Simulation summary

compound & case & method & net spin on all the B atoms [electrons] & net spin on all the Mn atoms [electrons] & net spin on all the N atoms [electrons] \\
\hline
cubic BN & substitutional Mn on the B site (MnB), net charge +2, total spin 1, approximate point group Td & PBEsol on HSE06 geometries & 0.18 & 1.84 & -0.02 \\